Simulation summary

| Formula | Symmetry | System | Theory | Remark | Result |
|---|---|---|---|---|---|
| orthorhombic Hf0.5Zr0.5O2(100) on amorphous SiO2 | - | Si atom (bonded to 4 O at 1.58 to 1.64 Å; 3.9 Å from the defect's centre; 0.5 Å into the amorphous SiO2 from the interface) at interstitial H (charge +1; 1.0 Å into the amorphous SiO2 from the interface) in a stack | r2SCAN ΔSCF on HSE06 geometries | atoms' shifts narrowly missed their lab check; one small model of the interface; the alloy is an ordered stand-in; the frozen core made Si's shifts 12% too large in test molecules | Si 2p binding energy shift with respect to the same atom without the defect 0.10 eV |
| SiO2 on the {0001} faces of 4H-SiC | - | Si atom (bonded to 3 C at 1.85 to 1.88 Å and 1 P at 2.18 Å; bonded to the added P; 1.4 Å into the 4H-SiC from the interface at the C face (000-1) of 4H-SiC) at a C dangling bond (backed by three Si) with P in place of the C (charge 0; 0.3 Å into the 4H-SiC from the interface at the C face (000-1) of 4H-SiC) in a stack | PBEsol ΔSCF on HSE06 geometries | atoms' shifts narrowly missed their lab check; one small model of the interface; the frozen core made Si's shifts 12% too large in test molecules | EB(Si 2p) − ⟨EB⟩(Si 2p inside defect-free 4H-SiC) -0.06 eV; silicon 2p chemical shift excluding final-state screening, referred to the average photoemission line inside the defect-free SiC (4H polytype) -0.07 eV; final-state contribution to the Si 2p core-level shift relative to the mean line inside defect-free 4H-SiC 0.01 eV |
| zinc-blende InP | F-43m | C on P's site next to Si on In's site, charge 0, atom: Si with 1 C at 1.87 Å and 3 P at 2.35 Å, part of the defect | r2SCAN ΔSCF | such values missed their lab check; one k-point can split like atoms by about 0.3 eV; the frozen core may make Si's shifts 10 to 20% too large | Si 2p core-level shift with respect to Si_In in the +1 charge state -0.42 eV; initial-state term of ΔEB(Si 2p) (reference: Si on the In site, defect charge +1) -0.48 eV; final-state screening term in ΔEB(Si 2p) relative to Si_In(q = +1) 0.06 eV |
| wurtzite gallium nitride | P6_3mc, hexagonal | Si–Mg complex (Si_Ga–Mg_Ga), charge 0, atom: Si with 4 N at 1.74 to 1.79 Å, part of the defect | HSE06 ΔSCF on r2SCAN geometries | such values missed their lab check; the frozen core may make Si's shifts 10 to 20% too large | Si 2p core-level shift with respect to Si_Ga in the +1 charge state -0.51 eV |
| coherently strained Si on Si0.75Ge0.25(001) | - | Si atom (bonded to 3 Si at 2.36 Å and 1 Ge at 2.40 Å; 4.1 Å from the defect's centre; 7.6 Å into the Si0.75Ge0.25 from the interface) at interstitial H (charge +1; 8.2 Å into the Si0.75Ge0.25 from the interface) in a stack | r2SCAN ΔSCF on HSE06 geometries | atoms' shifts narrowly missed their lab check; one small model of the interface; the frozen core made Si's shifts 12% too large in test molecules | Si 2p binding energy shift with respect to the same atom without the defect 0.27 eV |
| SiO2 film on Si3N4 | - | Si atom (bonded to 4 N at 1.69 to 2.03 Å; 2.9 Å from the defect's centre; 5.2 Å into the amorphous Si3N4 from the other interface) at an N vacancy (charge +1; 5.8 Å into the amorphous Si3N4 from the interface) in a stack | r2SCAN ΔSCF on HSE06 geometries | atoms' shifts narrowly missed their lab check; one small model of the interface; atoms move off their sites; a lower structure may be missing; the frozen core made Si's shifts 12% too large in test molecules | Si 2p XPS peak shift toward higher binding energy from the average position inside the amorphous Si3N4 before the defect is introduced 1.13 eV |
| SiO2 on Si(001) under 1.5% biaxial tension | - | Si atom (bonded to 1 O at 1.66 Å and 3 Si at 2.34 to 2.39 Å; 2.4 Å from the defect's centre; 3.5 Å into the Si from the interface) at a Si vacancy (charge +2; 2.1 Å into the Si from the interface) in a stack | r2SCAN ΔSCF on HSE06 geometries | atoms' shifts narrowly missed their lab check; one small model of the interface; atoms move off their sites; the frozen core made Si's shifts 12% too large in test molecules | BE(Si 2p) − mean BE(Si 2p inside defect-free Si) 1.55 eV |
| HfO2 on SiO2 on Si(001) (model 2) | - | Si atom (bonded to 1 F at 1.60 Å, 1 O at 1.63 Å and 2 Si at 2.33 Å; bonded to the added F; 0.6 Å into the Si from the Si/SiO2 interface at the channel's upper face) at a Si dangling bond (backed by two Si and one O) with added F (charge 0; 0.1 Å into the amorphous SiO2 from the Si/SiO2 interface at the channel's upper face) in a stack | PBEsol ΔSCF on HSE06 geometries | atoms' shifts narrowly missed their lab check; one small model of the interface; the frozen core made Si's shifts 12% too large in test molecules | Si 2p binding energy shift with respect to the same atom without the defect 0.76 eV; initial-state Si 2p binding energy shift relative to the same atom in the defect-free structure 0.62 eV; screening part of the defect-induced Si 2p core-level shift (same atom, with vs. without the defect) 0.14 eV |